Computed values

| compound | symmetry | case | method | remark | result |
|---|---|---|---|---|---|
| Bi₃SbSe₆ | #8 | - | r²SCAN+rVV10 | - | crystallographic density Dx 7.09 g cm⁻³; decomposition energy (negative if stable) 5 meV atom⁻¹; cohesive energy (E_coh) 3.06 eV/atom |
| MgZr5N6 | C2/m | wavelength: 633, thickness: 10 | DFT (r2SCAN) | - | smallest principal plasma frequency ħω_p 4.72 eV; second-highest principal plasma energy divided by the highest 0.88; width of the transparency window above the lowest plasmon 0.04 eV; R at 633 nm 82 %; quasi-static Q_LSPR (−ε1/ε2) at 633 nm 2.65; lightness L* 88 |
| Sr₂CuN₂ | #139 | - | optB86b-vdW | the magnetic order is undecided | magnetization M 0.00 μB per atom |
| B₄C | #8 | gap: HSE06, wavelength: 589, thickness: 500 | r²SCAN with independent particles and HSE06's gap, where absorption reaches 1 per μm | by direct transitions alone, 0.69 eV above the indirect gap | photon energy at which the absorption coefficient reaches 1 μm⁻¹ 4.49 eV |
| Zn₂Si₂SbP₃ | #5 | (001)-oriented surface | DFT (r2SCAN) | may be polar | E_surf 0.94 J m⁻² |
| AlNbCl₈ | #63 | - | r²SCAN+rVV10 | - | lattice energy (E_latt) 105.0 kJ/mol; E_latt (no dispersion correction) 34.2 kJ/mol |
| GdIr₃B₂ | #191 | (101̄1)-oriented surface | DFT (r2SCAN) | - | WF 4.03 eV |
| Pr₃Cu₄Sn₄ | #71 | (121)-oriented surface | DFT (r2SCAN) | - | E_surf 0.97 J m⁻² |
| FeRh₄Si₂ | #62 | - | DFT (r2SCAN) | - | volume per atom 13.1 Å³ per atom |
| Rb₂ZrAs₂ | #72 | - | DFT (r2SCAN) | - | E_f -0.87 eV/atom |
| LiBiSiO₄ | #33 | - | DFT (r2SCAN) | - | volume per atom 12.7 Å³ per atom |
| Pd₂Se₃ | #59 | - | r²SCAN+rVV10 | - | interlayer sliding barrier 3.13 meV/Å^2; barrier height for layer gliding (at the higher-barrier gap where there are two) 3.13 meV/Å^2 |
| Sc₂Co₁₂Ge₇ | #174 | - | DFT (r2SCAN) | - | magnetization M 0.00 μB per atom |
| RbCdBr₃ | #62 | (101)-oriented surface | r²SCAN+rVV10 | - | ionization potential (IP) 6.37 eV |
| MgTiN2 | R-3m | - | the study of doping limits (r²SCAN+rVV10, against HSE06's band edges) | - | E_CBM − E_pin for n-type doping -0.27 eV; Fermi-level limit for hole doping, measured upward from the top of the valence band 0.74 eV; higher of the two doping limits, each measured into the gap from its band edge 0.74 eV |
| Ca₈Nb₇O₁₉(AsO₇)(O₂)₃ | #1 | - | DFT (r2SCAN) | - | crystallographic density Dx 3.88 g cm⁻³; decomposition energy (negative if stable) 88 meV atom⁻¹; cohesive energy (E_coh) 5.98 eV/atom |